crystal; symmetry; functional; result
PtFe15; Pm-3m; PBEsol+DMFT; "largest long-lived d-shell local moment in the paramagnetic state 1.884 μB; maximum equal-time d-shell moment 2.396 μB"
Na3LiS4; Amm2; DFT-HSE06; calculated band gap 2.96 eV
Ba2Mg2Sb3; C2/m; DFT-r2SCAN; calculated band gap 0.49 eV
Au4Sn2BiSb; F222; DFT-r2SCAN; calculated band gap 0.00 eV